Q: What does CHGNet 0.3.0 (machine-learned potential) give for WTiO₄ in No. 65 ((001) in-plane biaxial strain of -2.4%) (remark: doubtful: it relaxed to a cell whose proportions differ from the given one's by over 8%)?
A: The strain energy is 6.826 meV per atom and the average in-plane normal stress (+ tensile, − compressive) is -4.748 GPa.

Task: estimate the DFT (PBE) result for ScInGaAlS6 in R3 (-0.5% biaxial strain in the (11-20) plane).
Answer: strain energy 0.459 meV per atom and average in-plane normal stress (+ tensile, − compressive) -0.643 GPa

Task: estimate the DFT (PBEsol) result for an isolated sheet of As₂Se₃ (-1.2% uniaxial strain along the shortest lattice vector).
Answer: strain energy 1.104 meV per atom and uniaxial membrane stress (negative in compression) -0.797 N/m

Q: What does MACE-MPA-0 (machine-learned potential) give for SnRuSr₂O₆ in No. 12 (under biaxial strain of +2% in the (100) plane, other dimensions fixed)?
A: The strain energy is 10.41 meV per atom and the average in-plane normal stress (+ tensile, − compressive) is 5.959 GPa.

Task: estimate the DFT (PBE) result for orthorhombic RuTe₂ (+3.6% uniaxial strain parallel to [100]) (remark: doubtful).
Answer: strain energy 11.45 meV per atom

Task: estimate the PBE+D3(BJ) result for ordered AlSe₀.₇₅S₀.₂₅ in No. 156 (uniaxial [112̄0] strain of +1%, laterally clamped).
Answer: strain energy 0.658 meV per atom and stress along the uniaxial loading direction (positive for tension) 0.943 GPa

Q: What does BKS (force field) give for high quartz (SiO₂) (+0.75% uniaxial strain parallel to [11̄00])?
A: The strain energy is 0.326 meV per atom and the stress along the uniaxial loading direction (positive for tension) is 1.018 GPa.

Q: What does DFT (PBE) give for LaAlO3 in I4/mcm (+3% biaxial strain in the (001) plane, other dimensions held)?
A: The strain energy is 23.15 meV per atom and the average in-plane normal stress (+ tensile, − compressive) is 10.55 GPa.